At the ωB97X-D3(BJ) level, gaseous TaO(OH)3⁻ (doublet, anion of: trihydroxooxotantalum) (remark: the ion is at best metastable) shows a smallest tantalum–oxygen internuclear separation (central atom to ligand) of 1.762 Å, a max. central atom-ligand distance d(Ta-O) of 2.004 Å, a minimum O-Ta-O angle of 92 deg and a largest ∠O–Ta–O of 143 deg.